First-principles data

- strontium zirconium ruthenium oxide Sr2ZrRuO6 (P4/mbm): LDA electronic density of states near the Fermi level (within about 0.4 eV) 0.364 states/eV per atom, energy difference ΔE with respect to the I4/m ordered configuration 10.87 meV atom⁻¹
- Hf3ZrMo8 (R3m): optB86b-vdW electronic density of states near the Fermi level (within about 0.4 eV) 0.601 states/eV per atom
- silver indium tin antimonide Ag9InSnSb (P4mm), +2.4% [110] uniaxial strain: r²SCAN+rVV10 electronic density of states near the Fermi level (within about 0.4 eV) 0.301 states/eV per atom
- HfZr6TiN8 (P2/m), +1.5% uniaxial strain along [010]: PBEsol electronic density of states near the Fermi level (within about 0.4 eV) 0.335 states/eV per atom, strain energy E_s 2.835 meV atom⁻¹, uniaxial stress (tension positive) 5.349 GPa
- ordered Ta0.5Nb0.5WSe4 (P-6m2), -0.5% [11-20] uniaxial strain: GFN1-xTB (tight binding) electronic density of states near the Fermi level (within about 0.4 eV) 0.525 states/eV per atom, strain energy E_s 0.169 meV atom⁻¹, uniaxial stress (tension positive) -0.620 GPa
- lithium aluminum vanadium phosphide LiAlVP3 (Ama2): SCAN electronic density of states near the Fermi level (within about 0.4 eV) 0.352 states/eV per atom
- hafnium ruthenium aluminum nitride HfRu3AlN3 (P-6m2): PBE electronic density of states near the Fermi level (within about 0.4 eV) 0.466 states/eV per atom
- FeSbS4 (Cmmm): PBEsol (remark: doubtful: the average over energy may be far from the value at the Fermi level itself, and can even change the other way) electronic density of states near the Fermi level (within about 0.4 eV) 0.698 states/eV per atom
- cobalt nickel silicide Co3NiSi8 (R-3m): r2SCAN electronic density of states near the Fermi level (within about 0.4 eV) 0.255 states/eV per atom
- NbVO4 (Cmmm), +2.25% biaxial strain in the (001) plane, other dimensions held: PBEsol (remark: not the ground state; doubtful) electronic density of states near the Fermi level (within about 0.4 eV) 0.688 states/eV per atom
- niobium titanium oxide NbTi3O8 (C2/m): PBE (remark: doubtful) electronic density of states near the Fermi level (within about 0.4 eV) 0.353 states/eV per atom
- AlB2Sb2P (P3m1): PBE electronic density of states near the Fermi level (within about 0.4 eV) 0.223 states/eV per atom
- Fe6Co2PtNi3 (Pm), -1.2% biaxial strain in the (001) plane: PBE electronic density of states near the Fermi level (within about 0.4 eV) 0.948 states/eV per atom, DOS spin polarization near E_F -46.71 %, max. atomic spin moment m_s 2.710 μB, strain energy E_s 2.178 meV atom⁻¹, mean biaxial stress (tension positive) -2.439 GPa
- WZr3Te8 (P-6m2): r2SCAN electronic density of states near the Fermi level (within about 0.4 eV) 0.297 states/eV per atom
- ruthenium iridium nickel silicide Ru2IrNiSi8 (P2/m), biaxial ε_∥ = -0.5%, (001) plane: r2SCAN electronic density of states near the Fermi level (within about 0.4 eV) 0.392 states/eV per atom, strain energy E_s 0.324 meV atom⁻¹, mean biaxial stress (tension positive) -0.625 GPa
- W2ReO9 (Cmmm), +1.5% uniaxial strain along [100], other dimensions held: PBE (remark: doubtful) electronic density of states near the Fermi level (within about 0.4 eV) 0.157 states/eV per atom
- titanium carbide Ti8C5 (R-3m), biaxially strained by +1.5% in the (0001) plane, cell otherwise fixed: PBEsol electronic density of states near the Fermi level (within about 0.4 eV) 0.499 states/eV per atom, strain energy E_s 7.902 meV atom⁻¹, mean biaxial stress (tension positive) 6.725 GPa
- copper aluminum sulfide Cu3Al2S6 (R3): r2SCAN electronic density of states near the Fermi level (within about 0.4 eV) 0.528 states/eV per atom
- Ni8SiGe3 (P-6m2): optB88-vdW electronic density of states near the Fermi level (within about 0.4 eV) 0.568 states/eV per atom
- hafnium tungsten nitride HfWN2 (C2/m): AM05 electronic density of states near the Fermi level (within about 0.4 eV) 0.318 states/eV per atom
- tungsten ruthenium iridium oxide WRuIr2O8 (Cmmm), biaxial ε_∥ = +1%, (010) plane: LDA electronic density of states near the Fermi level (within about 0.4 eV) 0.442 states/eV per atom
- Fe5Co6Pt2Cu (P4mm): PBEsol electronic density of states near the Fermi level (within about 0.4 eV) 0.786 states/eV per atom, DOS spin polarization near E_F -55.93 %, max. atomic spin moment m_s 2.721 μB
- ordered ScTa0.5Nb0.5N2 (P3m1), P3m1 site ordering, fraction of unlike pairs = 20%: PBE electronic density of states near the Fermi level (within about 0.4 eV) 0.199 states/eV per atom, total energy minus that of the P-6m2 configuration in which 40% of pairs are unlike 166.7 meV atom⁻¹
- inverse spinel Fe3O4, under 2 GPa: r2SCAN electronic density of states near the Fermi level (within about 0.4 eV) 0.417 states/eV per atom, DOS spin polarization near E_F -81.43 %, max. atomic spin moment m_s 3.772 μB; vs expt.: Fe3O4 (Fd-3m) at ambient pressure: ordered moment 4 μB (powder, for Fe, 298 K, A (tetrahedral) site, room temperature uncertain)